Calculated properties

| Formula | Symmetry | Case | Method | Remark | Result | measured |
|---|---|---|---|---|---|---|
| Mn<sub>2</sub>AsPO<sub>6</sub> | - | sheet | r2SCAN+rVV10 | not the ground state | net spin moment 1.0 μB/atom | - |
| Bi<sub>2</sub>Sb<sub>2</sub>S<sub>3</sub>Te<sub>3</sub> | R3m, no. 160 | (001) biaxial strain, ε = +2% | SevenNet-0+D3(BJ) (machine-learned potential) | - | strain energy 4.142 meV/atom; mean in-plane stress (negative in compression) 1.157 GPa | - |
| WCo<sub>2</sub> | Fd-3m, no. 227 | - | PBEsol | - | lowest optical-branch frequency at the BZ center (negative for an imaginary mode) -78.55 cm⁻¹ | - |
| tetragonal BaTiO3 | P4mm | +1.5% biaxial strain in the (001) plane | GW (G0W0 from PBE) | - | calculated min. direct gap 3.674 eV | unstrained BaTiO3 (P4mm): smallest direct gap 3.05 eV (298 K, optical absorption) |
| tantalum monoboride (TaB) | Fm-3m, no. 225 | keeping the TaC lattice | PBEsol | - | calculated energy band gap 0.0 eV | unstrained TaB (Cmcm): band gap 0 eV (a metal, no gap) |
| ScInGaN<sub>3</sub> | Imm2, no. 44 | - | PET-OMat-S (machine-learned potential) | - | mean atomic volume 14 Å^3/atom | - |
| Li<sub>2</sub>InSn | Fm-3m, no. 225 | P = 8 GPa | r2SCAN | doubtful | ⟨v<sub>F</sub>⟩ 12.68 10⁵ m/s | - |
| WMoCo2 | Cmmm | on the lattice of TaMoCo2 | PBEsol | - | net spin moment 0.0 μB/atom | - |
| HfVSe4 | - | sheet, +1% uniaxial strain along a shortest lattice vector | PBEsol | - | a 3.549 Å; unit-cell parameter b 6.091 Å; mean nearest-neighbor separation 2.542 Å; thickness t measured between outermost atomic centres 3.215 Å; d<sub>min</sub>(Hf–first shell) 2.627 Å; maximum distance from Hf to its first-shell neighbors 2.630 Å | - |
| AlIn2N3 | P-3m1 | - | LDA | doubtful | hole eff. mass (directional harmonic avg.) 0.690 m0 | - |
| ordered AlP<sub>0.875</sub>As<sub>0.125</sub> | Cm, no. 8 | (010) biaxial strain, ε = -1% | PBEsol | - | hole eff. mass (directional harmonic avg.) 0.270 m0; strain energy 2.273 meV/atom; mean in-plane stress (negative in compression) -1.672 GPa | - |
| In<sub>4</sub>B<sub>4</sub>As<sub>3</sub>Sb<sub>5</sub> | Pmm2, no. 25 | - | PET-OMat-S (machine-learned potential) | - | mean atomic volume 24 Å^3/atom | - |
| A15 trichromium silicide | - | - | MACE-MPA-0 (machine-learned potential) | - | heat of formation -0.3 eV per atom | formation enthalpy -30 kcal/mol (298 K) |
| WReS<sub>4</sub> | P-6m2, no. 187 | P = 3 GPa | rev-vdW-DF2 | - | dilatation ΔV/V -5.642 % | - |
| HfPI | P3m1, no. 156 | - | vdW-DF2 | without LO-TO splitting | ω<sub>max</sub>(Γ) 278 cm⁻¹ | - |
| ScGaO<sub>3</sub> | Cm, no. 8 | (010) biaxial strain, ε = -2.4% | LDA | doubtful | hole eff. mass (directional harmonic avg.) 1.975 m0 | - |